Q: What does GFN1-xTB (tight binding) give for a neutral C vacancy (site 1 of 4) in C2Si (P3m1) (under -1.2% of biaxial strain in the (0001) plane ({111} on the underlying cubic axes), 24-atom cell) (remark: doubtful)?
A: The calculated widest gap near the Fermi level is 1.702 eV.